DFT results

r2SCAN+rVV10 run on La₈Ir₃Te₄S (space group No. 166) finished: La 5d projected DOS at the Fermi level (states/eV per La atom) = 1.00, La 4f projected DOS at the Fermi level (states/eV per La atom) = 0.095, Ir 5d projected DOS at the Fermi level (states/eV per Ir atom) = 0.14, Te 5s projected DOS at the Fermi level (states/eV per Te atom) = 0.012, Te 5p projected DOS at the Fermi level (states/eV per Te atom) = 0.14, S 3p projected DOS at the Fermi level (states/eV per S atom) = 0.11
r2SCAN meta-GGA run on Ca₂Ni₄RhAs₃ (space group No. 115) finished: Ca 3d projected DOS at the Fermi level (states/eV per Ca atom) = 0.26, Ni 3d projected DOS at the Fermi level (states/eV per Ni atom) = 0.93, Rh 4d projected DOS at the Fermi level (states/eV per Rh atom) = 1.42, As 4s projected DOS at the Fermi level (states/eV per As atom) = 0.037, As 4p projected DOS at the Fermi level (states/eV per As atom) = 0.42
r2SCAN meta-GGA run on Y3NiZn (space group Fmmm) finished: Y 4d projected DOS at the Fermi level (states/eV per Y atom) = 0.94, Ni 3d projected DOS at the Fermi level (states/eV per Ni atom) = 0.40, Zn 3d projected DOS at the Fermi level (states/eV per Zn atom) = 0.017
r2SCAN+rVV10 run on Ba8Sb5Te (space group I-4) finished: Ba 5d projected DOS at the Fermi level (states/eV per Ba atom) = 0.26, Sb 5s projected DOS at the Fermi level (states/eV per Sb atom) = 0.006, Sb 5p projected DOS at the Fermi level (states/eV per Sb atom) = 1.46, Te 5s projected DOS at the Fermi level (states/eV per Te atom) = 0.006, Te 5p projected DOS at the Fermi level (states/eV per Te atom) = 0.11
r2SCAN meta-GGA run on CuAu₅Si (space group No. 123) finished: Cu 3d projected DOS at the Fermi level (states/eV per Cu atom) = 0.081, Au 5d projected DOS at the Fermi level (states/eV per Au atom) = 0.096, Si 3p projected DOS at the Fermi level (states/eV per Si atom) = 0.37
r2SCAN meta-GGA run on CaNi₅ (space group No. 191) finished: Ca 3d projected DOS at the Fermi level (states/eV per Ca atom) = 0.16, Ni 3d projected DOS at the Fermi level (states/eV per Ni atom) = 0.88
r2SCAN+rVV10 run on La₅In₂Se₂ (space group No. 64) finished: La 5d projected DOS at the Fermi level (states/eV per La atom) = 1.17, La 4f projected DOS at the Fermi level (states/eV per La atom) = 0.10, In 5s projected DOS at the Fermi level (states/eV per In atom) = 0.012, In 5p projected DOS at the Fermi level (states/eV per In atom) = 0.34, Se 4p projected DOS at the Fermi level (states/eV per Se atom) = 0.054
r2SCAN meta-GGA run on Y₅FeAu₂ (space group No. 55) finished: Y 4d projected DOS at the Fermi level (states/eV per Y atom) = 0.95, Fe 3d projected DOS at the Fermi level (states/eV per Fe atom) = 0.36, Au 5d projected DOS at the Fermi level (states/eV per Au atom) = 0.051
r2SCAN meta-GGA run on ZrNbBi (space group I4/mmm) finished: Zr 4d projected DOS at the Fermi level (states/eV per Zr atom) = 0.77, Nb 4d projected DOS at the Fermi level (states/eV per Nb atom) = 0.60, Bi 6s projected DOS at the Fermi level (states/eV per Bi atom) = 0.010, Bi 6p projected DOS at the Fermi level (states/eV per Bi atom) = 0.10
r2SCAN meta-GGA run on Ta6CrRu3 (space group P21/m) finished: Ta 5d projected DOS at the Fermi level (states/eV per Ta atom) = 0.25, Cr 3d projected DOS at the Fermi level (states/eV per Cr atom) = 0.51, Ru 4d projected DOS at the Fermi level (states/eV per Ru atom) = 0.23
r2SCAN meta-GGA run on Rh₅B₄ (space group No. 194) finished: Rh 4d projected DOS at the Fermi level (states/eV per Rh atom) = 0.69, B 2p projected DOS at the Fermi level (states/eV per B atom) = 0.070
r2SCAN meta-GGA run on NaCl-type yttrium monosulfide finished: Y 4d projected DOS at the Fermi level (states/eV per Y atom) = 0.74, S 3p projected DOS at the Fermi level (states/eV per S atom) = 0.078